* Ba$_4$Zn$_2$PNAs$_2$ (Pm, No. 6): DFT-r2SCAN shortest bond length from N to its first coordination sphere 1.917 Å, distance from N to its farthest first-shell neighbor 1.917 Å
* ordered Hf$_{0.25}$Zr$_{0.75}$N (C2/m, No. 12): DFT-r2SCAN shortest bond length from N to its first coordination sphere 2.234 Å, distance from N to its farthest first-shell neighbor 2.322 Å
* TlH$_2$N (P2$_1$/m, No. 11): r2SCAN+rVV10 shortest bond length from N to its first coordination sphere 1.025 Å, distance from N to its farthest first-shell neighbor 1.025 Å
* Al$_5$BNP$_3$As$_2$ (Pm, No. 6): DFT-HSE06 shortest bond length from N to its first coordination sphere 1.560 Å, distance from N to its farthest first-shell neighbor 1.560 Å
* SrCaN4 (C2): DFT-r2SCAN shortest bond length from N to its first coordination sphere 1.235 Å, distance from N to its farthest first-shell neighbor 1.235 Å
* SbNSe (P2$_1$/c, No. 14): rev-vdW-DF2 shortest bond length from N to its first coordination sphere 1.112 Å, distance from N to its farthest first-shell neighbor 1.112 Å
* C3H8ClNO4 (P21/c): HSE06+D3 shortest bond length from N to its first coordination sphere 1.024 Å, distance from N to its farthest first-shell neighbor 1.030 Å
* C$_3$Cl$_3$N$_3$ (C2/c, No. 15): HSE06+D3 shortest bond length from N to its first coordination sphere 1.324 Å, distance from N to its farthest first-shell neighbor 1.326 Å
* Ti$_7$C$_2$N$_5$ (C2/m, No. 12): DFT-r2SCAN shortest bond length from N to its first coordination sphere 2.111 Å, distance from N to its farthest first-shell neighbor 2.159 Å
* Y5HfN6 (C2/m): DFT-r2SCAN shortest bond length from N to its first coordination sphere 2.298 Å, distance from N to its farthest first-shell neighbor 2.526 Å